First-principles data

* hydroxylated α-cristobalite SiO$_2$(101) (single silanols, 4.9 OH/nm²), reaction O-SiH3* + MeNH2 → O-SiH2(NHMe)* + H2 (co-reactant's ligand exchange; following O-H* + SiH3(NiPr2) → O-SiH3* + HNiPr2; the grafted Si is bonded to one O of the surface), 1.63 nm² cell: HSE06-D3(BJ)//r2SCAN+rVV10 (remark: not checked against measurements) energy of adsorption of the unreacted species (exothermic taken as negative) -0.87 eV, ΔE$_{rxn}$ (separated reactants → separated products) -0.79 eV, overall reaction energy at the most favourable site found (isolated reactants → isolated products) -0.88 eV, reaction energy ΔE from non-interacting reactants to adsorbed products, desorption not included -0.86 eV, ΔE$_{des}$ (gaseous product) 0.07 eV